DFT results

According to DFT-r2SCAN, glassy silicon yttrium magnesium oxide (Y/(Si+Y+Mg) = 0.37, Mg/(Si+Y+Mg) = 0.08) (remark: a learned potential made the glass) has a formation energy of -3.252 eV/atom.

According to r2SCAN+D3, glassy Se-Ge-Si (18 at.% Ge and 17 at.% Si, balance Se) (remark: a learned potential made the glass) has a formation energy of -0.290 eV/atom.

At the r2SCAN+D3 level, glassy Se-S-Sb-Si (31.9 at.% S, 18 at.% Sb and 17 at.% Si, balance Se) (remark: a learned potential made the glass) shows a formation energy of -0.372 eV/atom.

According to DFT-r2SCAN, glassy aluminum silicon titanium oxide (Si/(Al+Si+Ti) = 0.2, Ti/(Al+Si+Ti) = 0.07) (remark: a learned potential made the glass) has a formation energy of -3.077 eV/atom.

According to r2SCAN+D3, glassy Se-As-Ge (19 at.% As and 6 at.% Ge, balance Se) (remark: a learned potential made the glass) has a formation energy of -0.022 eV/atom.

At the r2SCAN+D3 level, glassy Te-Ge-Sb (24 at.% Ge and 23 at.% Sb, balance Te) (remark: a learned potential made the glass) shows a formation energy of 0.025 eV/atom.

At the DFT-r2SCAN level, amorphous Si86Ti8Al6 oxynitride with 12% N (remark: a learned potential made the glass) shows a formation energy of -2.659 eV/atom.

At the DFT-r2SCAN level, amorphous Si58Y42 oxide (remark: a learned potential made the glass) shows a formation energy of -3.282 eV/atom.

According to DFT-r2SCAN, amorphous Si93Ti7 oxynitride with 40% N (remark: a learned potential made the glass) has a formation energy of -2.066 eV/atom.

According to r2SCAN+D3, amorphous Ge32As10Te58 (remark: a learned potential made the glass) has a formation energy of 0.064 eV/atom.

According to r2SCAN+D3, glassy Te-Ge-Sb (35 at.% Ge and 20 at.% Sb, balance Te) (remark: a learned potential made the glass) has a formation energy of 0.056 eV/atom.

At the r2SCAN+D3 level, glassy Te-As-Ga-Si (41 at.% As, 9 at.% Ga and 8 at.% Si, balance Te) (remark: a learned potential made the glass) shows a formation energy of 0.009 eV/atom.